PBEsol gives the (001) facet of B1 InAs (film 16.9 angstroms in thickness) an avg. NN distance rNN of 2.785 Å, a film thickness measured between the outermost atomic centers of 14.38 Å and a minimum interatomic distance of 2.778 Å. PBEsol predicts that an ultrathin sheet of ordered Hf0.5Zr0.5Te0.25SSe0.75 has an avg. NN distance rNN of 2.582 Å, a thickness d from the bottommost to the topmost atom of 3.446 Å, a lattice constant a of 3.673 Å, a unit cell dimension b of 12.79 Å, a mean nearest-neighbour (NN) distance of sulfur for a coordination number of 3 of 2.533 Å and a mean nearest-neighbour (NN) distance of tellurium for a coordination number of 3 of 2.904 Å. PW91 gives nitrogen replacing sulfur (site 2 of 3) in PtTaS3Se (P3m1, no. 156) (substitution level 1/12) a mean density of states in a window of roughly ±0.4 eV centred on EF of 0.361 states/eV per atom. PBE+D3 predicts that bromine replacing selenium in Cu2BaSe2 (I4/mmm, no. 139) (substitution level 1/10) (remark: doubtful: it includes the strain energy of another functional's geometry) has a ΔE_sub of 0.61 eV. LDA predicts that zinc replacing silicon in NiSi2 (Immm, no. 71) ((110)-oriented, in-plane biaxial strain of +2%, 1 of 16 sites doped) (remark: doubtful: it includes the strain energy of another functional's geometry) has a ΔE_sub of -0.23 eV. PBEsol gives the (010) surface of Na3Ag2Cl5 (Immm) (11.0 Å film) an EA of 3.13 eV. PBE predicts that Si2CGe (R3m) has a mean density of states in a window of roughly ±0.2 eV centred on EF of 0.226 states/eV per atom and a mean Fermi velocity ⟨vF⟩ of 6.975 10⁵ m/s. HSE06 predicts that the (100) facet of GeSi2 (C2/m, no. 12) (11.7 Å thick hydrogen-passivated film) has a calculated VBM–CBM gap of 1.66 eV. PBE gives the (11-20) surface of Ga3Al2PAs4 (R3m) (6.0 Å film) a calculated direct band gap of 0.538 eV. vdW-DF-cx gives an ultrathin sheet of GeBi2Te4 (R-3m, no. 166) (layer number N = 1) an ionization potential of 5.27 eV. LDA predicts that cadmium replacing indium in ordered In0.5GaAl0.5O3 (R3, no. 146) (substitution level 1/4) has a calculated maximum gap around the Fermi energy of 2.729 eV and a calculated energy gap between occupied and unoccupied states of 0.000 eV. PBE gives the (100) surface of Sn2SSe (Pmn21) (8.2 Å film) an avg. NN distance rNN of 2.631 Å, a film thickness measured between the outermost atomic centers of 6.407 Å and a minimum interatomic distance of 2.512 Å. HSE06 gives ordered In0.75Ga0.25Se (I-42m, no. 121) (remark: doubtful: the step to a band edge, which was taken from another method's bands, may not hold here) a calculated VBM–CBM gap of 0.00 eV. revPBE+D3(BJ) gives N substituting for O in hexagonal LiO (P63/mmc) (1 in 16) (remark: doubtful: it includes the strain energy of another functional's geometry) a ΔE_sub of 3.05 eV. PBEsol gives WPdGe (P-62m) a lattice constant a of 6.261 Å, a cell parameter along the c axis of 3.952 Å, a mass density of 13.47 g cm⁻³, an avg. NN distance rNN of 2.473 Å and a mean nearest-neighbour (NN) distance of germanium for a coordination number of 3 of 2.428 Å. PBE+D3(BJ) predicts that As substituting for Se (site 2 of 2) in In4TeSe2S (P3m1) (25% As) has a lattice constant a of 4.064 Å, a cell parameter along the c axis of 16.58 Å, an average of the 3 shortest interatomic distances from the doping site of 2.621 Å and a change in cell volume per atom of -0.611 %.